formula  space group  case  theory  remark  result
trigonal Mg3Zn8Sn  P3m1, no. 156  neutral Zn vacancy defect (site 3 of 4), calculated in a cell of 36 atoms  r2SCAN+D3(BJ)  -  density of states within about 0.4 eV of the Fermi level 0.295 states/eV per atom
Zr2NiAl8  P4/mmm  neutral Zr-on-Al antisite (site 2 of 3), 44-atom cell  PBEsol  -  density of states within about 0.4 eV of the Fermi level 0.386 states/eV per atom
La4Ce2CoSn2  Amm2  -  PBEsol  -  density of states within about 0.4 eV of the Fermi level 2.696 states/eV per atom; spin polarisation near the Fermi level 39.66 %; largest spin moment on one atom 0.754 μB
hexagonal YCu3Ga2  P63/mmc, no. 194  Si on the Ga site, sublattice concentration 1/12  LDA  -  density of states within about 0.4 eV of the Fermi level 0.423 states/eV per atom
hexagonal W2TiMoTe8  P-6m2, no. 187  neutral Mo-on-Te antisite defect (site 2 of 4), calculated in a cell of 36 atoms  r2SCAN+rVV10+SOC  -  density of states within about 0.4 eV of the Fermi level 0.290 states/eV per atom
cubic ZrPtZn2  F-43m, no. 216  -  HSE06  -  density of states within about 0.4 eV of the Fermi level 0.324 states/eV per atom
orthorhombic AgCu3Al12  Fmmm, no. 69  -  LDA  -  density of states within about 0.4 eV of the Fermi level 0.288 states/eV per atom
trigonal Pt3TeS2Se3  P3m1, no. 156  -  r2SCAN+D3(BJ)  doubtful  density of states within about 0.4 eV of the Fermi level 0.212 states/eV per atom
trigonal NbWSi2C4  P3m1, no. 156  N on the C site (next to 1 Si and 3 W), sublattice concentration 1/16  r2SCAN+D3(BJ)-ATM  -  density of states within about 0.4 eV of the Fermi level 0.303 states/eV per atom
cubic LaMnAl3  Pm-3m, no. 221  neutral N interstitial defect, calculated in a cell of 40 atoms  HSE06  -  density of states within about 0.4 eV of the Fermi level 0.244 states/eV per atom
cubic ruthenia (RuO2)  Pa-3, no. 205  Si on the Ru site, sublattice concentration 1/8  PBEsol  -  density of states within about 0.4 eV of the Fermi level 0.573 states/eV per atom
hexagonal HfZrCS  P-6m2, no. 187  -  optB88-vdW  -  density of states within about 0.4 eV of the Fermi level 0.227 states/eV per atom
HfTa3Si2  Fmm2  neutral Hf-on-Ta antisite (next to 4 Hf, 4 Si and 7 Ta), 36-atom cell  LDA  -  density of states within about 0.4 eV of the Fermi level 0.565 states/eV per atom
orthorhombic Ce2Si7  Cmmm, no. 65  Ga on the Si site (4-fold site), sublattice concentration 1/28  r2SCAN  -  density of states within about 0.4 eV of the Fermi level 0.948 states/eV per atom
famatinite (Cu3SbS4)  -  Fe on the Cu site (site 1 of 2), sublattice concentration 1/12  PBEsol  -  density of states within about 0.4 eV of the Fermi level 0.388 states/eV per atom; spin polarisation near the Fermi level 0.24 %; net spin moment of the cell 2.564 μB; largest spin moment on one atom 2.189 μB
trigonal HfTiN  P3m1, no. 156  -  r2SCAN-L  -  density of states within about 0.4 eV of the Fermi level 0.725 states/eV per atom
hexagonal Zr6NiGa2  P-62m, no. 189  neutral Zr vacancy defect (14-fold site), calculated in a cell of 27 atoms  HSE06  -  density of states within about 0.4 eV of the Fermi level 0.764 states/eV per atom
trigonal Zr6IrTe2  P31m, no. 157  Hf on the Zr site (14-fold site), sublattice concentration 1/18  r2SCAN  -  density of states within about 0.4 eV of the Fermi level 0.627 states/eV per atom
tetragonal TaW7  P-4m2, no. 115  Ti on the Ta site, sublattice concentration 1/4  N12  -  density of states within about 0.4 eV of the Fermi level 0.569 states/eV per atom
tetragonal Ta8PdIr23  P4/mmm, no. 123  -  rev-vdW-DF2  -  density of states within about 0.4 eV of the Fermi level 0.394 states/eV per atom
monoclinic Sc3Ru2Co  C2/m, no. 12  Mo on the Ru site, sublattice concentration 1/8  PBEsol  -  density of states within about 0.4 eV of the Fermi level 0.728 states/eV per atom
tetragonal YAl6  P4/nbm, no. 125  neutral Y interstitial, calculated in a cell of 28 atoms  vdW-DF-C09  -  density of states within about 0.4 eV of the Fermi level 0.391 states/eV per atom
trigonal HfTi4Se8Te2  P-3m1, no. 164  neutral Ti interstitial, calculated in a cell of 45 atoms  HSE06+D3(BJ)  -  density of states within about 0.4 eV of the Fermi level 0.289 states/eV per atom
TaSi2  P3212  -  optPBE-vdW  doubtful: the result may have an error that comes from the set-up or the analysis  density of states within about 0.4 eV of the Fermi level 0.307 states/eV per atom